r2SCAN+rVV10 gives the etch step (*N)SiF3 + HF(g) → *NH + SiF4(g) (HF breaking the last Si-N back bond, with a neighbouring group of the surface as the proton's relay; once the site has reacted with 2 HF; the site also has a dative bond to *NH2) on non-crystalline Si3N4 with surface concentrations [NH2] = 4.3 nm⁻² and [NH] = 4.3 nm⁻² (scission of the 1.73 Å bond at five-coordinate Si, initially bound to F (1.61, 1.61, 1.63 Å) and N (1.73, 2.15 Å), 1.16 nm² cell) (remark: one patch of a glass that a learned potential made; one site of one small amorphous model; the surface is metastable, as it has a lower form) an E_HOMO − E_vac of the slab before reaction of -4.94 eV and an E_LUMO − E_vac of the slab before reaction of -0.98 eV.

r2SCAN+rVV10 gives the etch step (*O)3SiBr + H2O(g) → (*O)3Si(OH) + HBr(g) (H2O replacing Br) on α-cristobalite SiO2(101) surface with 4.9 single silanols/nm² (1.63 nm² supercell) an E_HOMO − E_vac of the slab before reaction of -7.97 eV, an E_LUMO − E_vac of the slab before reaction of -1.59 eV and an outward dipole moment of the cell at the TS relative to the unreacted surface of 0.10 e Å.

r2SCAN+rVV10 predicts that the reaction Al(CH3)3(g) → Al(CH3)2* + CH3* (dissociative adsorption) at the two atoms of one dimer (bare Si and bare Si) on otherwise saturated H/Si(001)-(2×1) surface (2.36 nm² surface cell) (remark: its k-points omit Γ, so the gap may be too wide) has an E_HOMO − E_vac of the slab before the reaction step of -5.15 eV and a vacuum-referenced LUMO level of the slab prior to the reaction of -3.98 eV.